First-principles data

Crystal	Space group	Case	Theory	Remark	Result
Nb2W3Mo4(11-20) slab	P-3m1	8.9 Å thick film	r²SCAN+SOC	-	work function 4.6 eV
Rb2OsO4	I-42m	-	DFT-LDA	doubtful: it includes the strain energy of another functional's geometry	energy of formation -1.5 eV/atom
NaAlSe2(001) slab	C2/m	16.9 Å thick film	optB88-vdW	-	electron affinity 3.9 eV
NbSe2	P63/mmc	Lu substituting for Nb (site 2 of 2), 1 in 12	PET-MAD-S 1.6 (machine-learned potential)	doubtful: it includes the strain energy of another functional's geometry	substitution energy -1.2 eV